* bilayer of BiTeBr (Br-Bi-Te from the bottom) on BiTeBr (Te-Bi-Br from the bottom) in AbC CbA stacking, stacking order: bottom → top, anions: uppercase: optB86b-vdW (remark: not checked against measurements; sensitive to the choice of valence shells) E − E(AbC AcB) 83.72 meV per unit cell, vertical distance between the nearest atomic planes of adjacent layers 3.710 Å
* SnSSe/HfSe2 heterobilayer (top/bottom) in AbC/BaC stacking, upper layer S-Sn-Se bottom to top, stacking written from the bottom layer up, anion sites capitalized, lattice mismatch fully accommodated by strain: optB86b-vdW (remark: not checked against measurements; sensitive to the choice of valence shells) E − E(AbC AcB) 7.98 meV per unit cell, vertical distance between the nearest atomic planes of adjacent layers 3.037 Å